Task: estimate the PBEsol+SOC result for GeSbTe3 (space group R3m, No. 160).
Answer: high-energy cut-off of the phonon spectrum 22 meV

Q: What does r2SCAN give for Ru4Al3B2 (space group P4/mmm, No. 123)?
A: The high-energy cut-off of the phonon spectrum is 82 meV.

Q: What does PBEsol on HSE06 bands+SOC give for free holes in antifluorite lithium oxide (remark: The power factor isn't converged with the carriers' mesh of wavevectors)?
A: The high-energy cut-off of the phonon spectrum is 91 meV.

Task: estimate the PBEsol+SOC result for HfPtAl (space group P-62m, No. 189).
Answer: high-energy cut-off of the phonon spectrum 43 meV

Task: estimate the PBEsol on HSE06 bands result for n-type carriers in luzonite Ga3AlAs4.
Answer: high-energy cut-off of the phonon spectrum 45 meV

Task: estimate the r2SCAN result for Pd2PtAg (space group Cmmm).
Answer: high-energy cut-off of the phonon spectrum 28 meV

Q: What does r2SCAN give for ErMgSn (space group I4/mmm, No. 139)?
A: The high-energy cut-off of the phonon spectrum is 37 meV.

Q: What does r2SCAN give for α-titanium (space group P6_3/mmc, No. 194)?
A: The high-energy cut-off of the phonon spectrum is 37 meV.

Task: estimate the r2SCAN result for SmCuSn (space group P6_3mc, No. 186).
Answer: high-energy cut-off of the phonon spectrum 23 meV

Q: What does r2SCAN give for CsCl-type ScIr?
A: The high-energy cut-off of the phonon spectrum is 44 meV.

Q: What does r2SCAN give for ZrGa (space group I4_1/amd, No. 141)?
A: The high-energy cut-off of the phonon spectrum is 32 meV.

Task: estimate the PBEsol on HSE06 bands+SOC result for holes in chalcopyrite AgGaS2 (space group I-42d) (remark: The power factor isn't converged with the carriers' mesh of wavevectors).
Answer: high-energy cut-off of the phonon spectrum 48 meV

Task: estimate the PBEsol+SOC result for ditungsten carbide (space group Pbcn, No. 60).
Answer: high-energy cut-off of the phonon spectrum 93 meV

Task: estimate the r2SCAN result for Ca2Cu5Al5 (space group Pmmm, No. 47).
Answer: high-energy cut-off of the phonon spectrum 53 meV

Q: What does r2SCAN give for SrPd2SnSi (space group P4/nmm)?
A: The high-energy cut-off of the phonon spectrum is 39 meV.

Task: estimate the PBEsol+SOC result for Sc2AsTe (space group P6_3/mmc, No. 194).
Answer: high-energy cut-off of the phonon spectrum 33 meV

Task: estimate the r2SCAN result for CsCl-type MgRh (space group Pm-3m).
Answer: high-energy cut-off of the phonon spectrum 41 meV

Q: What does PBEsol+SOC give for YTaB4 (space group P6/mmm, No. 191)?
A: The high-energy cut-off of the phonon spectrum is 100 meV.

Q: What does r2SCAN give for RhAuZn2 (space group P4/mmm, No. 123)?
A: The high-energy cut-off of the phonon spectrum is 27 meV.

Q: What does PBEsol+SOC give for KAu5 (space group P6/mmm, No. 191)?
A: The high-energy cut-off of the phonon spectrum is 24 meV.

Task: estimate the PBEsol+SOC result for Zr4InSnC2 (space group P-6m2).
Answer: high-energy cut-off of the phonon spectrum 73 meV

Q: What does r2SCAN give for LaZn2 (space group Imma, No. 74)?
A: The high-energy cut-off of the phonon spectrum is 22 meV.

Task: estimate the PBEsol+SOC result for HfTiN2 (space group I4_1/amd, No. 141).
Answer: high-energy cut-off of the phonon spectrum 79 meV

Task: estimate the r2SCAN result for Y2NiZn (space group P2_1/m, No. 11).
Answer: high-energy cut-off of the phonon spectrum 23 meV